Relaxed structures from a DFT study of cyclo[CH(SiH3)CHCHCHCH] adsorbed on Si/Ti-terminated Ti5Si3(0001)

They can include metastable forms and reference structures, such as a clean host or a free molecule. Learned potentials proposed many of the starting structures, and made any amorphous part.

A slab (C5H8Si37Ti54, net moment 1.6 μB), relaxed in rev-vdW-DF2 with the first 48 atoms held:
104
Lattice="12.894 0 0 -6.447 11.1665 0 0 0 25" pbc="T T F"
Si 6.447 0.807 6
Si 2.525 1.458 6
Si 10.369 1.458 6
Ti 0 1.858 6
Ti 4.838 2.793 6
Ti 8.056 2.793 6
Si 0 4.529 6
Si 3.922 5.18 6
Si 8.972 5.18 6
Ti 6.447 5.58 6
Ti -1.609 6.515 6
Ti 1.609 6.515 6
Si 6.447 8.251 6
Si -2.525 8.902 6
Si 2.525 8.902 6
Ti 0 9.303 6
Ti -4.838 10.237 6
Ti 4.838 10.237 6
Ti 4.298 0 7.276
Ti 8.596 0 7.276
Ti -2.149 3.722 7.276
Ti 2.149 3.722 7.276
Ti -4.298 7.444 7.276
Ti 4.298 7.444 7.276
Ti 1.609 0.929 8.552
Ti 11.285 0.929 8.552
Ti 6.447 1.864 8.552
Si 3.922 2.264 8.552
Si 8.972 2.264 8.552
Si 0 2.915 8.552
Ti 4.838 4.651 8.552
Ti 8.056 4.651 8.552
Ti 0 5.586 8.552
Si -2.525 5.987 8.552
Si 2.525 5.987 8.552
Si 6.447 6.637 8.552
Ti -1.609 8.373 8.552
Ti 1.609 8.373 8.552
Ti 6.447 9.308 8.552
Si -3.922 9.709 8.552
Si 3.922 9.709 8.552
Si 0 10.36 8.552
Ti 4.298 0 9.829
Ti 8.596 0 9.829
Ti -2.149 3.722 9.829
Ti 2.149 3.722 9.829
Ti -4.298 7.444 9.829
Ti 4.298 7.444 9.829
Ti 0 1.827 11.041
Si 6.447 0.78 11.1
Si 2.543 1.466 11.076
Si 10.35 1.467 11.076
Ti 4.858 2.808 11.089
Ti 8.036 2.808 11.088
Si 3.883 5.197 11.1
Si 9.01 5.196 11.099
Ti 6.447 5.532 11.084
Ti -1.575 6.533 11.062
Ti 1.574 6.534 11.061
Si 6.447 8.201 11.109
Si -2.562 8.92 11.089
Si 2.561 8.92 11.088
Ti 0 9.284 11.05
Ti -4.873 10.244 11.079
Ti 4.873 10.244 11.08
Si 0.001 4.48 11.192
Ti 4.262 0.019 12.526
Ti 8.631 0.017 12.526
Ti 2.174 3.685 12.533
Ti 10.721 3.688 12.532
Ti -4.276 7.428 12.543
Ti 4.276 7.431 12.542
Ti 1.613 0.906 13.445
Ti 11.279 0.908 13.444
Ti 6.447 1.914 13.447
Si 0 2.868 13.548
Ti 4.827 4.648 13.479
Ti 8.066 4.647 13.479
Ti -1.566 8.333 13.466
Ti 1.565 8.333 13.467
Ti 6.447 9.274 13.483
Si -2.468 5.962 13.634
Si 2.469 5.963 13.63
Si 0 10.396 13.577
Si 3.955 2.274 13.72
Si 8.941 2.274 13.717
Si 6.446 6.599 13.66
Si -3.943 9.707 13.674
Si 3.945 9.708 13.676
Ti 0.002 5.544 14.41
H -1.653 8.494 15.31
H 1.647 8.489 15.312
Si -0.002 8.591 15.371
H -1.273 3.238 16.047
H 1.44 3.345 16.044
C -0.662 4.118 16.227
C 0.763 4.173 16.232
C -1.157 5.409 16.521
C 1.152 5.497 16.535
H -2.2 5.688 16.64
H 2.17 5.858 16.657
C -0.035 6.261 16.736
H -0.001 9.232 16.72
H -0.08 7.222 17.241

A slab (C5H8Si37Ti54, net moment 0.3 μB), relaxed in rev-vdW-DF2 with the first 48 atoms held:
104
Lattice="12.894 0 0 -6.447 11.1665 0 0 0 25" pbc="T T F"
Si 6.447 0.807 6
Si 2.525 1.458 6
Si 10.369 1.458 6
Ti 0 1.858 6
Ti 4.838 2.793 6
Ti 8.056 2.793 6
Si 0 4.529 6
Si 3.922 5.18 6
Si 8.972 5.18 6
Ti 6.447 5.58 6
Ti -1.609 6.515 6
Ti 1.609 6.515 6
Si 6.447 8.251 6
Si -2.525 8.902 6
Si 2.525 8.902 6
Ti 0 9.303 6
Ti -4.838 10.237 6
Ti 4.838 10.237 6
Ti 4.298 0 7.276
Ti 8.596 0 7.276
Ti -2.149 3.722 7.276
Ti 2.149 3.722 7.276
Ti -4.298 7.444 7.276
Ti 4.298 7.444 7.276
Ti 1.609 0.929 8.552
Ti 11.285 0.929 8.552
Ti 6.447 1.864 8.552
Si 3.922 2.264 8.552
Si 8.972 2.264 8.552
Si 0 2.915 8.552
Ti 4.838 4.651 8.552
Ti 8.056 4.651 8.552
Ti 0 5.586 8.552
Si -2.525 5.987 8.552
Si 2.525 5.987 8.552
Si 6.447 6.637 8.552
Ti -1.609 8.373 8.552
Ti 1.609 8.373 8.552
Ti 6.447 9.308 8.552
Si -3.922 9.709 8.552
Si 3.922 9.709 8.552
Si 0 10.36 8.552
Ti 4.298 0 9.829
Ti 8.596 0 9.829
Ti -2.149 3.722 9.829
Ti 2.149 3.722 9.829
Ti -4.298 7.444 9.829
Ti 4.298 7.444 9.829
Ti 4.866 2.809 11.029
Ti 8.027 2.81 11.027
Ti 6.448 5.548 11.029
Si 6.447 0.775 11.109
Si 2.566 1.481 11.119
Si 10.327 1.482 11.121
Ti 0 1.828 11.084
Si 0 4.5 11.089
Si 3.893 5.197 11.099
Si 8.999 5.195 11.109
Ti -1.581 6.532 11.086
Ti 1.58 6.532 11.084
Si 6.448 8.204 11.119
Si -2.552 8.918 11.091
Si 2.55 8.916 11.089
Ti -0.001 9.27 11.086
Ti -4.865 10.253 11.082
Ti 4.864 10.253 11.084
Ti -2.133 3.749 12.541
Ti 2.136 3.747 12.539
Ti -4.271 7.44 12.543
Ti 4.27 7.443 12.539
Ti -2.132 11.145 12.543
Ti 2.133 11.139 12.541
Ti 1.606 0.927 13.475
Ti 11.293 0.925 13.474
Ti 6.448 1.924 13.535
Ti 4.889 4.622 13.508
Ti 8.005 4.62 13.535
Ti 0.003 5.565 13.475
Ti -1.629 8.385 13.476
Ti 1.629 8.381 13.475
Ti 6.447 9.312 13.475
Si 3.911 2.259 13.605
Si 8.988 2.255 13.59
Si 6.446 6.65 13.604
Si 0.002 2.88 13.686
Si -2.49 6.006 13.706
Si 2.496 6.003 13.706
Si -3.952 9.726 13.681
Si 3.954 9.725 13.686
Si 0.001 10.32 13.706
H 4.97 4.575 15.347
H 6.493 2.106 15.391
Si 6.393 3.753 15.394
H 7.87 4.49 15.391
C 6.307 3.802 17.332
H 4.746 2.153 17.551
H 6.953 5.978 17.554
C 4.987 3.21 17.654
H 7.21 3.281 17.683
C 6.159 5.241 17.655
C 4.138 4.218 18.013
C 4.862 5.471 18.014
H 3.079 4.108 18.244
H 4.427 6.442 18.246

A slab (C5H8Si37Ti54, net moment 2.3 μB), relaxed in rev-vdW-DF2 with the first 48 atoms held:
104
Lattice="12.894 0 0 -6.447 11.1665 0 0 0 25" pbc="T T F"
Si 6.447 0.807 6
Si 2.525 1.458 6
Si 10.369 1.458 6
Ti 0 1.858 6
Ti 4.838 2.793 6
Ti 8.056 2.793 6
Si 0 4.529 6
Si 3.922 5.18 6
Si 8.972 5.18 6
Ti 6.447 5.58 6
Ti -1.609 6.515 6
Ti 1.609 6.515 6
Si 6.447 8.251 6
Si -2.525 8.902 6
Si 2.525 8.902 6
Ti 0 9.303 6
Ti -4.838 10.237 6
Ti 4.838 10.237 6
Ti 4.298 0 7.276
Ti 8.596 0 7.276
Ti -2.149 3.722 7.276
Ti 2.149 3.722 7.276
Ti -4.298 7.444 7.276
Ti 4.298 7.444 7.276
Ti 1.609 0.929 8.552
Ti 11.285 0.929 8.552
Ti 6.447 1.864 8.552
Si 3.922 2.264 8.552
Si 8.972 2.264 8.552
Si 0 2.915 8.552
Ti 4.838 4.651 8.552
Ti 8.056 4.651 8.552
Ti 0 5.586 8.552
Si -2.525 5.987 8.552
Si 2.525 5.987 8.552
Si 6.447 6.637 8.552
Ti -1.609 8.373 8.552
Ti 1.609 8.373 8.552
Ti 6.447 9.308 8.552
Si -3.922 9.709 8.552
Si 3.922 9.709 8.552
Si 0 10.36 8.552
Ti 4.298 0 9.829
Ti 8.596 0 9.829
Ti -2.149 3.722 9.829
Ti 2.149 3.722 9.829
Ti -4.298 7.444 9.829
Ti 4.298 7.444 9.829
Ti -1.577 6.543 11.045
Ti 1.592 6.526 11.025
Ti -0.006 9.263 11.049
Si 6.445 0.761 11.11
Si 2.546 1.474 11.08
Si 10.341 1.474 11.087
Ti -0.004 1.829 11.085
Ti 4.864 2.809 11.089
Ti 8.027 2.809 11.086
Si -0.002 4.497 11.104
Si 3.886 5.201 11.116
Si 9.014 5.204 11.112
Ti 6.447 5.554 11.09
Si 6.442 8.229 11.075
Si 2.553 8.92 11.102
Ti -4.878 10.262 11.057
Ti 4.861 10.258 11.081
Si -2.565 8.925 11.19
Ti 4.277 0.036 12.538
Ti 8.616 0.007 12.532
Ti 2.138 3.686 12.536
Ti 10.749 3.695 12.533
Ti 8.547 7.447 12.529
Ti 4.327 7.471 12.536
Ti 11.266 0.941 13.473
Ti 1.616 0.961 13.467
Ti 6.442 1.855 13.479
Ti 4.843 4.65 13.473
Ti 8.052 4.653 13.47
Ti 0 5.69 13.493
Ti 1.533 8.325 13.493
Ti 6.425 9.294 13.457
Si -2.536 5.981 13.588
Si 2.546 5.976 13.566
Si -3.979 9.745 13.599
Si -0.003 10.355 13.596
Si 3.953 2.296 13.712
Si 8.933 2.285 13.691
Si -0.009 2.896 13.696
Si 6.437 6.597 13.72
Ti -1.638 8.373 13.739
Si 3.937 9.727 13.69
H -0.063 5.591 15.334
H 1.59 8.427 15.336
Si 0.662 7.065 15.574
H -1.867 9.607 15.875
H -3.962 7.942 15.978
C -1.839 8.544 16.143
C -2.956 7.733 16.339
H 1.583 6.528 16.634
C -0.689 7.894 16.817
C -2.587 6.6 17.131
H -3.249 5.779 17.398
H -0.007 8.547 17.38
C -1.261 6.721 17.476
H -0.68 6.004 18.056

A slab (C5H8Si37Ti54, net moment 2.4 μB), relaxed in rev-vdW-DF2 with the first 48 atoms held:
104
Lattice="12.894 0 0 -6.447 11.1665 0 0 0 25" pbc="T T F"
Si 6.447 0.807 6
Si 2.525 1.458 6
Si 10.369 1.458 6
Ti 0 1.858 6
Ti 4.838 2.793 6
Ti 8.056 2.793 6
Si 0 4.529 6
Si 3.922 5.18 6
Si 8.972 5.18 6
Ti 6.447 5.58 6
Ti -1.609 6.515 6
Ti 1.609 6.515 6
Si 6.447 8.251 6
Si -2.525 8.902 6
Si 2.525 8.902 6
Ti 0 9.303 6
Ti -4.838 10.237 6
Ti 4.838 10.237 6
Ti 4.298 0 7.276
Ti 8.596 0 7.276
Ti -2.149 3.722 7.276
Ti 2.149 3.722 7.276
Ti -4.298 7.444 7.276
Ti 4.298 7.444 7.276
Ti 1.609 0.929 8.552
Ti 11.285 0.929 8.552
Ti 6.447 1.864 8.552
Si 3.922 2.264 8.552
Si 8.972 2.264 8.552
Si 0 2.915 8.552
Ti 4.838 4.651 8.552
Ti 8.056 4.651 8.552
Ti 0 5.586 8.552
Si -2.525 5.987 8.552
Si 2.525 5.987 8.552
Si 6.447 6.637 8.552
Ti -1.609 8.373 8.552
Ti 1.609 8.373 8.552
Ti 6.447 9.308 8.552
Si -3.922 9.709 8.552
Si 3.922 9.709 8.552
Si 0 10.36 8.552
Ti 4.298 0 9.829
Ti 8.596 0 9.829
Ti -2.149 3.722 9.829
Ti 2.149 3.722 9.829
Ti -4.298 7.444 9.829
Ti 4.298 7.444 9.829
Ti -1.564 6.55 11.009
Ti 1.591 6.533 11.042
Ti 0.005 9.258 11.031
Si 6.448 0.752 11.121
Si 2.541 1.47 11.074
Si 10.341 1.472 11.082
Ti -0.004 1.825 11.082
Ti 4.858 2.8 11.077
Ti 8.024 2.808 11.083
Si 0.004 4.497 11.134
Si 3.887 5.2 11.118
Ti 6.447 5.551 11.099
Si 6.443 8.226 11.073
Si -2.558 8.925 11.135
Si 2.558 8.915 11.129
Ti -4.875 10.258 11.079
Ti 4.864 10.254 11.084
Si 9.02 5.21 11.164
Ti 4.247 0.024 12.529
Ti 8.644 0.007 12.531
Ti 2.148 3.666 12.536
Ti 10.769 3.675 12.512
Ti 4.353 7.462 12.545
Ti 8.539 7.489 12.522
Si -2.535 6.003 13.434
Ti 1.628 0.947 13.473
Ti 11.277 0.922 13.463
Ti 6.454 1.907 13.458
Ti 4.871 4.633 13.47
Si 2.566 5.964 13.538
Ti 1.483 8.296 13.502
Ti 6.436 9.287 13.471
Si 0.004 10.411 13.502
Ti 8.149 4.678 13.611
Ti -0.005 5.7 13.612
Ti -1.569 8.357 13.573
Si 3.964 2.285 13.711
Si 8.947 2.277 13.672
Si 0.001 2.878 13.681
Si 6.465 6.579 13.739
Si -3.962 9.736 13.672
Si 3.93 9.706 13.69
C -0.027 7.457 15.25
H 8.609 4.976 15.538
H 0.988 7.839 15.561
C -0.381 6.04 15.674
C -1.14 8.283 15.809
H -1.134 9.376 15.843
H 10.496 3.386 16.146
H 0.433 5.443 16.119
C -2.136 7.504 16.323
Si 9.881 4.717 16.37
C -1.679 6.09 16.479
H -3.077 7.888 16.722
H -1.442 5.994 17.569
H 9.225 4.725 17.72

A slab (C5H8Si37Ti54, net moment 2.7 μB), relaxed in rev-vdW-DF2 with the first 48 atoms held:
104
Lattice="12.894 0 0 -6.447 11.1665 0 0 0 25" pbc="T T F"
Si 6.447 0.807 6
Si 2.525 1.458 6
Si 10.369 1.458 6
Ti 0 1.858 6
Ti 4.838 2.793 6
Ti 8.056 2.793 6
Si 0 4.529 6
Si 3.922 5.18 6
Si 8.972 5.18 6
Ti 6.447 5.58 6
Ti -1.609 6.515 6
Ti 1.609 6.515 6
Si 6.447 8.251 6
Si -2.525 8.902 6
Si 2.525 8.902 6
Ti 0 9.303 6
Ti -4.838 10.237 6
Ti 4.838 10.237 6
Ti 4.298 0 7.276
Ti 8.596 0 7.276
Ti -2.149 3.722 7.276
Ti 2.149 3.722 7.276
Ti -4.298 7.444 7.276
Ti 4.298 7.444 7.276
Ti 1.609 0.929 8.552
Ti 11.285 0.929 8.552
Ti 6.447 1.864 8.552
Si 3.922 2.264 8.552
Si 8.972 2.264 8.552
Si 0 2.915 8.552
Ti 4.838 4.651 8.552
Ti 8.056 4.651 8.552
Ti 0 5.586 8.552
Si -2.525 5.987 8.552
Si 2.525 5.987 8.552
Si 6.447 6.637 8.552
Ti -1.609 8.373 8.552
Ti 1.609 8.373 8.552
Ti 6.447 9.308 8.552
Si -3.922 9.709 8.552
Si 3.922 9.709 8.552
Si 0 10.36 8.552
Ti 4.298 0 9.829
Ti 8.596 0 9.829
Ti -2.149 3.722 9.829
Ti 2.149 3.722 9.829
Ti -4.298 7.444 9.829
Ti 4.298 7.444 9.829
Ti -4.854 10.252 11.017
Si 6.438 0.796 11.06
Si 2.555 1.473 11.095
Si 10.323 1.484 11.148
Ti -0.003 1.782 11.063
Ti 4.858 2.82 11.091
Ti 8.017 2.817 11.072
Si -0.005 4.46 11.131
Si 3.884 5.203 11.096
Si 8.985 5.196 11.073
Ti 6.435 5.553 11.085
Ti -1.584 6.527 11.092
Ti 1.571 6.521 11.075
Si 6.447 8.225 11.111
Si -2.568 8.925 11.129
Si 2.551 8.92 11.102
Ti -0.012 9.287 11.087
Ti 4.861 10.259 11.07
Ti 4.341 0.046 12.534
Ti 8.511 0.026 12.511
Ti 2.171 3.703 12.544
Ti 10.676 3.752 12.53
Ti 4.304 7.439 12.545
Ti 8.57 7.397 12.535
Ti 1.556 0.868 13.446
Ti 1.547 8.335 13.425
Ti 6.465 9.501 13.436
Ti 6.433 1.845 13.461
Si -0.044 2.952 13.529
Ti 4.812 4.675 13.473
Ti 8.04 4.663 13.459
Ti -0.011 5.602 13.472
Ti -1.589 8.352 13.48
Si -3.871 9.678 13.497
Si 3.83 9.714 13.572
Ti 11.27 0.917 13.654
Si 3.944 2.284 13.712
Si 8.926 2.276 13.669
Si -2.506 6.008 13.717
Si 2.491 5.996 13.676
Si 6.435 6.629 13.696
Si -0.011 10.309 13.736
C 0.283 0.06 15.259
H 6.249 8.965 15.356
H 1.354 0.175 15.555
C 4.565 10.433 15.602
C -0.572 1.186 15.716
C 6.014 9.979 15.813
C 11.013 0.702 15.891
H -0.176 2.113 16.123
H 3.762 9.838 16.053
H 10.161 1.258 16.277
Si 6.473 9.615 17.632
H -4.973 9.26 17.684
H 5.646 8.475 18.126
H 6.208 10.834 18.445
